DFT results

Hf$_2$Sn$_2$TeS$_3$Se$_4$ (#1) by DFT (PBE) => ΔE$_{mix}$ vs. C2 HfSnS$_2$Se$_2$ and C2 HfSnTe$_2$Se$_2$ 2.716 meV/atom